crystal & case & functional & remark & core-level O 1s binding energy (from the vacuum level of the adsorbate-free surface, calibrated to one measured line) [eV] & core-level O 1s binding-energy shift (relative to the substrate's own line) [eV] \\
\hline
amorphous Al$_{2}$O$_{3}$ bearing 7.2 OH groups per square nanometer & surface O atom (bonded to Al, and to Si of the adsorbate; accepting an H bond from O; 0.4 Å below the adsorbate-free surface's top heavy atom) beside reacted SiMe3Cl (split into C3H9Si (on O) and Cl (with no bond to the surface)), adsorbed at an areal density of 0.90/nm² & HSE06 ΔSCF on r2SCAN+rVV10 geometries & its lab check passed, but had no case like this; one small patch, and a learned potential made the glass; the surface is metastable, as it has a lower form; other products may be lower & 535.99 & -0.01 \\